| Formula | Space group | System | Method | Result | expt. |
|---|---|---|---|---|---|
| LiLaZn<sub>4</sub>Ge<sub>4</sub> | No. 99 | +1.5% uniaxial strain along [110] | TPSS | density of states within about 0.2 eV of the Fermi energy 0.185 states/eV per atom | - |
| RuSi | No. 194 | started as NiAs type | DFT-PBEsol | density of states within about 0.2 eV of the Fermi energy 0.542 states/eV per atom; ΔE relative to P213 271.1 meV per atom | - |
| Ba<sub>2</sub>TaIrO<sub>6</sub> | No. 123 | - | DFT-r2SCAN | density of states within about 0.2 eV of the Fermi energy 0.137 states/eV per atom | - |
| Heusler MnCo2Si | Fm-3m | - | DFT-PBE | density of states within about 0.2 eV of the Fermi energy 0.308 states/eV per atom; mean carrier speed at the Fermi energy 5.132 10⁵ m/s; spin polarization ratio near the Fermi energy 99.80 %; VRH shear modulus G 109.7 GPa; Young's modulus (Voigt–Reuss–Hill average) 282.3 GPa; c<sub>11</sub> 317.4 GPa | - |
| SnWS<sub>2</sub>Se<sub>2</sub> | No. 156 | - | DFT (LDA) | density of states within about 0.2 eV of the Fermi energy 0.261 states/eV per atom | - |
| NaS | Pm-3m | - | DFT (LDA) | density of states within about 0.2 eV of the Fermi energy 0.804 states/eV per atom; mean carrier speed at the Fermi energy 5.495 10⁵ m/s; ΔE relative to P-62m 328.5 meV per atom | - |
| VSn<sub>2</sub>S<sub>6</sub> | No. 164 | +1% biaxial strain in the (0001) plane | PBE+D3(BJ) | density of states within about 0.2 eV of the Fermi energy 0.340 states/eV per atom; spin polarization ratio near the Fermi energy 84.51 %; maximum spin magnetic moment on a single atom 1.135 Bohr magnetons; elastic strain energy 1.945 meV per atom; mean in-plane stress σ<sub>∥</sub> (positive = tensile) 1.327 GPa | - |
| RhPt<sub>2</sub> | No. 164 | +1.5% biaxial strain in the (0001) plane | DFT-PBEsol | density of states within about 0.2 eV of the Fermi energy 1.907 states/eV per atom; mean carrier speed at the Fermi energy 3.510 10⁵ m/s | - |
| AuAg<sub>2</sub>Cd | No. 225 | - | vdW-DF-cx | density of states within about 0.2 eV of the Fermi energy 0.274 states/eV per atom; mean carrier speed at the Fermi energy 13.64 10⁵ m/s | - |
| ordered W<sub>0.5</sub>Mo<sub>0.5</sub> | No. 65 | - | DFT (LDA) | density of states within about 0.2 eV of the Fermi energy 0.539 states/eV per atom; mean carrier speed at the Fermi energy 8.129 10⁵ m/s | - |
| Li<sub>2</sub>VSe<sub>2</sub> | No. 42 | +2% biaxial strain in the (001) plane | PW91 | density of states within about 0.2 eV of the Fermi energy 0.513 states/eV per atom; spin polarization ratio near the Fermi energy 99.94 %; maximum spin magnetic moment on a single atom 2.918 Bohr magnetons | - |
| ordered Zr<sub>0.5</sub>Ti<sub>0.5</sub>N | No. 123 | -0.5% uniaxial strain along [001] | DFT-PBE | density of states within about 0.2 eV of the Fermi energy 0.428 states/eV per atom; elastic strain energy 0.442 meV per atom; uniaxial stress (tension positive) -2.364 GPa | - |
| Fe<sub>3</sub>Pt | No. 123 | on the lattice of Fe3Co | DFT-PBEsol | density of states within about 0.2 eV of the Fermi energy 1.145 states/eV per atom; mean carrier speed at the Fermi energy 2.919 10⁵ m/s; spin polarization ratio near the Fermi energy -37.45 %; maximum spin magnetic moment on a single atom 2.480 Bohr magnetons | unstrained Fe3Pt (Cu3Au type, Pm-3m): ordered moment 2.7 μB (for Fe, 4.2 K, atomically ordered) |
| HfZrN2 | P4/mmm | +3% biaxial strain in the (100) plane, other dimensions held | DFT-PBEsol | density of states within about 0.2 eV of the Fermi energy 0.319 states/eV per atom; mean carrier speed at the Fermi energy 9.822 10⁵ m/s; elastic strain energy 39.40 meV per atom; mean in-plane stress σ<sub>∥</sub> (positive = tensile) 17.20 GPa | - |
| Pb2TiTaO6 | P4/mmm | -0.5% uniaxial strain along [100] | DFT-PBE | density of states within about 0.2 eV of the Fermi energy 0.302 states/eV per atom; spin polarization ratio near the Fermi energy 29.02 %; elastic strain energy 0.269 meV per atom; uniaxial stress (tension positive) -1.292 GPa | - |
| PdAu | No. 166 | +1.2% biaxial strain in the (10-10) plane | revPBE | density of states within about 0.2 eV of the Fermi energy 0.627 states/eV per atom; mean carrier speed at the Fermi energy 5.209 10⁵ m/s | - |